Calculated properties

formula; symmetry; method; ΔHf [eV/atom]; lab value
TaNbMo2; P4/mmm; r²SCAN; -0.17; -
GeO2; P6322; r²SCAN; -1.70; GeO2 (hexagonal, P3121): formation enthalpy = -132.2 kcal/mol (298 K)
tetragonal Pd2AuZn5; I4/mmm; r²SCAN; -0.36; -
monoclinic Ca4PdSn; C2/c; r²SCAN; -0.58; -
tetragonal BaZn12; I4/mmm; r²SCAN; -0.11; -
C2H8N2O3; Pna21; r2SCAN+rVV10; -0.36; -
orthorhombic Ni12CuB5; Immm; r²SCAN; -0.20; -
monoclinic Ba3TiMo2O9; C2; r2SCAN+U; -2.90; -
hexagonal Tl5Sr3Br12; P-62m; r2SCAN+rVV10; -1.54; -
cubic KBi2; Fd-3m; r2SCAN+rVV10; -0.36; -
orthorhombic Ba2RhO5; Pnma; r²SCAN; -1.94; -
KCd3Cl7·4H2O; P21/m; r2SCAN+rVV10; -1.33; -
tetragonal MnCu3Al4; P4/mmm; r²SCAN; -0.23; -
tetragonal Tl3Mn2Br2Cl5; I4/mmm; r2SCAN+U+rVV10; -1.34; -
K2Cu2TiTe4; C222; r2SCAN+rVV10; -0.82; -
AgNi2Se3; P-3m1; r²SCAN; -0.28; -